Calculated properties

We ran DFT-r2SCAN on sulfur(VI) oxide in P-42_1c and found that its computed smallest direct gap is 6.220 eV.

We ran DFT (LDA) on C12H18Cd2Cl4N6Se2 in P-1 and found that its computed smallest direct gap is 2.573 eV.

We ran DFT-HSE06 on Na2ZnSnSe4 in I-42m (under 1 GPa) and found that its computed smallest direct gap is 2.756 eV and its hole mass (harmonic mean over directions) is 0.601 m_e.

When β-zinc pyrovanadate in C2/m ([010]–[100] shear strain: +1.8%) is calculated with DD-RSH-CAM, the computed smallest direct gap is 5.527 eV.